r2SCAN predicts that nitrogen substituting for oxygen in amorphous indium gallium oxide with In:Ga = 1:5 (remark: a learned potential made the glass; not checked against measurements, and a related check on crystals missed; a single hole may be bound too weakly) has a standard deviation of the ε(+1/0) transition level across defect sites of 0.39 eV, a standard deviation of the ε(0/-1) transition level across defect sites of 0.41 eV, a standard deviation over sites of the (+1/0) transition level above the valence band maximum of 0.35 eV and a standard deviation over sites of the (0/-1) transition level above the valence band maximum of 0.39 eV.
r2SCAN predicts that the chlorine-on-oxygen substitutional defect in InGaZnO₄ (amorphous, 270 K/ps cooling) (remark: a learned potential made the glass; not checked against measurements; some of its traps are shallow in r2SCAN, and may ionise in a larger cell) has a standard deviation of the ε(+1/-1) transition level across defect sites of 0.18 eV.
HSE06 gives O-vacancy defect in a-In-Si-Zn-O of metal composition In:Si:Zn = 3:1:2 (atomic) (remark: a learned potential made the glass; not checked against measurements; the RPA puts such levels lower in energy; leaves out sites that trap nothing; some of its traps are shallow in r2SCAN, and may ionise in a larger cell) a standard deviation of the ε(+2/0) transition level across defect sites of 0.52 eV, a std. dev. of ε(+2/0) across sites, each charge state taken after any hop to lower energy of 0.43 eV and an inter-site standard deviation of the ε(+2/0) transition level, same-site charge states of 0.58 eV.
HSE06 (relaxed in HSE06) predicts that an O vacancy in amorphous In-Si oxide (In:Si = 14:1) (remark: a learned potential made the glass; not checked against measurements; the RPA puts such levels lower in energy; leaves out sites that trap nothing; some of its traps are shallow in r2SCAN, and may ionise in a larger cell) has a standard deviation of the ε(+2/0) transition level across defect sites of 0.48 eV, a std. dev. of ε(+2/0) across sites, each charge state taken after any hop to lower energy of 0.33 eV and an inter-site standard deviation of the ε(+2/0) transition level, same-site charge states of 0.31 eV.